Computed values

low-density a-InGaZnO4 (ρ = 4.75 g/cm³), O atom (bonded to 3 In and 1 Ga; 2.99 Å from the defect) at interstitial H (charge +1; as a hydroxyl; nearest metals Zn at 2.5 Å, In at 2.6 Å, Zn at 2.6 Å, In at 2.8 Å and In at 3.0 Å) | r²SCAN (remark: such values missed their lab check; a learned potential made the glass) | quadrupole coupling C_Q of ¹⁷O -4.11 MHz | field-gradient asymmetry η 0.12